1. c-boron phosphide, (110) facet, 16.1 Å thin film: GGA-PBE surface energy 1.97 J/m2
2. Li₂AgIn (F-43m, No. 216), (110) facet, 4.6 Å thin film: GGA-PBEsol surface energy 0.81 J/m2